DFT results

Sr4ZnN (C2/m) by r2SCAN+rVV10 → plasma energy ħω_p 1.18 eV, rms Fermi velocity ⟨v_F²⟩^(1/2) 2.03 ×10⁵ m/s, figure of merit ρ0λ 77.0 ×10⁻¹⁶ Ω m², ωp,min 0.89 eV, ωp,max 1.38 eV, ρ0λ along the best axis 52.4 ×10⁻¹⁶ Ω m²
Ba2Ca3Pd2 (C2/m) by DFT-r2SCAN → plasma energy ħω_p 2.03 eV, rms Fermi velocity ⟨v_F²⟩^(1/2) 3.26 ×10⁵ m/s, figure of merit ρ0λ 41.5 ×10⁻¹⁶ Ω m², ωp,min 1.87 eV, ωp,max 2.24 eV, ρ0λ along the best axis 34.1 ×10⁻¹⁶ Ω m²
Sr8Ag2Ge (Cm) by DFT-r2SCAN → plasma energy ħω_p 0.69 eV, rms Fermi velocity ⟨v_F²⟩^(1/2) 1.35 ×10⁵ m/s, figure of merit ρ0λ 155 ×10⁻¹⁶ Ω m², ωp,min 0.54 eV, ωp,max 0.84 eV, ρ0λ along the best axis 114 ×10⁻¹⁶ Ω m²
Ba2SrZn2 (Cmmm) by DFT-r2SCAN → plasma energy ħω_p 2.27 eV, rms Fermi velocity ⟨v_F²⟩^(1/2) 3.54 ×10⁵ m/s, figure of merit ρ0λ 38.0 ×10⁻¹⁶ Ω m², ωp,min 1.54 eV, ωp,max 3.18 eV, ρ0λ along the best axis 22.0 ×10⁻¹⁶ Ω m²
Ba4Ga4Al (P42/n) by DFT-r2SCAN → plasma energy ħω_p 1.30 eV, rms Fermi velocity ⟨v_F²⟩^(1/2) 2.72 ×10⁵ m/s, figure of merit ρ0λ 83.1 ×10⁻¹⁶ Ω m², ωp,min 0.52 eV, ωp,max 2.13 eV, ρ0λ along the best axis 32.1 ×10⁻¹⁶ Ω m²
La4SbAs2 (Cmcm) by r2SCAN+rVV10 → plasma energy ħω_p 1.83 eV, rms Fermi velocity ⟨v_F²⟩^(1/2) 2.53 ×10⁵ m/s, figure of merit ρ0λ 39.3 ×10⁻¹⁶ Ω m², ωp,min 1.17 eV, ωp,max 2.25 eV, ρ0λ along the best axis 26.1 ×10⁻¹⁶ Ω m²
CaLa2C (P-3m1) by DFT-r2SCAN → plasma energy ħω_p 2.60 eV, rms Fermi velocity ⟨v_F²⟩^(1/2) 3.47 ×10⁵ m/s, figure of merit ρ0λ 26.0 ×10⁻¹⁶ Ω m², ωp,min 2.25 eV, ωp,max 2.76 eV, ρ0λ along the best axis 23.4 ×10⁻¹⁶ Ω m²
Sr3CaZn2 (P4mm) by DFT-r2SCAN → plasma energy ħω_p 3.14 eV, rms Fermi velocity ⟨v_F²⟩^(1/2) 5.22 ×10⁵ m/s, figure of merit ρ0λ 28.8 ×10⁻¹⁶ Ω m², ωp,min 2.25 eV, ωp,max 3.50 eV, ρ0λ along the best axis 23.1 ×10⁻¹⁶ Ω m²
SrCaAl (C2/m) by DFT-r2SCAN → plasma energy ħω_p 1.68 eV, rms Fermi velocity ⟨v_F²⟩^(1/2) 2.76 ×10⁵ m/s, figure of merit ρ0λ 52.8 ×10⁻¹⁶ Ω m², ωp,min 1.34 eV, ωp,max 1.98 eV, ρ0λ along the best axis 38.9 ×10⁻¹⁶ Ω m²
Cr2FeNi (Cmm2) by DFT-r2SCAN → plasma energy ħω_p 2.96 eV, rms Fermi velocity ⟨v_F²⟩^(1/2) 2.21 ×10⁵ m/s, figure of merit ρ0λ 15.0 ×10⁻¹⁶ Ω m², ωp,min 2.38 eV, ωp,max 3.56 eV, ρ0λ along the best axis 10.6 ×10⁻¹⁶ Ω m²
Sr5In2N4 (Cmce) by DFT-r2SCAN → plasma energy ħω_p 2.04 eV, rms Fermi velocity ⟨v_F²⟩^(1/2) 4.68 ×10⁵ m/s, figure of merit ρ0λ 59.6 ×10⁻¹⁶ Ω m², ωp,min 0.22 eV, ωp,max 3.46 eV, ρ0λ along the best axis 20.6 ×10⁻¹⁶ Ω m²
Sr2Ga (C2/m) by DFT-r2SCAN → plasma energy ħω_p 1.84 eV, rms Fermi velocity ⟨v_F²⟩^(1/2) 3.19 ×10⁵ m/s, figure of merit ρ0λ 50.3 ×10⁻¹⁶ Ω m², ωp,min 1.42 eV, ωp,max 2.12 eV, ρ0λ along the best axis 38.9 ×10⁻¹⁶ Ω m²